Simulation summary

| compound | symmetry | functional | energy of formation [eV per atom] |
|---|---|---|---|
| C3 Fe17 Gd2 | R-3m, no. 166 | DFT (r2SCAN) | -0.05 |
| O6 Se2 Sr1 Tl2 | C2/m, no. 12 | r2SCAN+rVV10 | -1.42 |
| Br6 K1 Pa1 Rb1 | P-31c, no. 163 | r2SCAN+rVV10 | -1.84 |
| Ag1 Fe1 Pd2 | P4/mmm, no. 123 | DFT (r2SCAN) | -0.13 |
| Ga3 In1 La2 Pd4 | P-4m2, no. 115 | DFT (r2SCAN) | -0.84 |
| double perovskite Sr2CaReO6 | - | DFT (r2SCAN) | -2.76 |
| VCr3Ni12 | P4/mmm | DFT (r2SCAN) | -0.04 |
| Br6 Hg1 Rb1 Y1 | P-31c, no. 163 | r2SCAN+rVV10 | -1.55 |
| Au1 Sc2 Zn1 | Fm-3m, no. 225 | DFT (r2SCAN) | -0.64 |
| Cs2RbYCl6 | Pmmn | r2SCAN+rVV10 | -2.52 |
| In2GaBi | P21/m | r2SCAN+rVV10 | 0.08 |
| CdZn3Al8S16 | R3m | DFT (r2SCAN) | -1.18 |
| Hg1 Se2 Zn1 | Pnma, no. 62 | r2SCAN+rVV10 | -0.39 |
| Hf4Fe3Ru | P4/mmm | DFT (r2SCAN) | -0.31 |
| C8H5Br2NO4 | P21/c, no. 14 | r2SCAN+rVV10 | -0.14 |
| TlCoScCl6 | C2 | r2SCAN+U+rVV10 | -1.68 |
| Ce2 Np2 S7 | Imm2, no. 44 | DFT (r2SCAN) | -2.12 |
| Co2 Nb1 Pt1 | P4/mmm, no. 123 | DFT (r2SCAN) | -0.28 |
| Na4TlCu3F12 | Im-3 | r2SCAN+U | -2.27 |
| Bi2 Ga2 Zr5 | Cmce, no. 64 | DFT (r2SCAN) | -0.61 |
| Mg14 Ni1 Zn1 | Amm2, no. 38 | DFT (r2SCAN) | 0.02 |
| LiMn2GeO6 | P1 | r2SCAN+U | -1.99 |
| Al1 Mo4 Ti1 | C2/m, no. 12 | DFT (r2SCAN) | -0.15 |
| As1 Au5 Ba6 | Immm, no. 71 | DFT (r2SCAN) | -0.87 |
| Rb2CrBr4Cl2 | Cmme | r2SCAN+U+rVV10 | -1.44 |
| Fe5 P3 Y1 | Pnma, no. 62 | DFT (r2SCAN) | -0.62 |
| Na2 Np1 S3 | C2/m, no. 12 | DFT (r2SCAN) | -1.75 |
| aluminium monotelluride | Fmm2, no. 42 | r2SCAN+rVV10 | -0.44 |
| Co1 Ir1 Rb1 S3 | P21/m, no. 11 | DFT (r2SCAN) | -0.73 |
| C1 Ca2 Fe2 Ge2 | C2/m, no. 12 | DFT (r2SCAN) | -0.33 |
| TlCuPdF5 | Imma | r2SCAN+U | -1.74 |
| Pd5 Te1 | C2/m, no. 12 | DFT (r2SCAN) | -0.21 |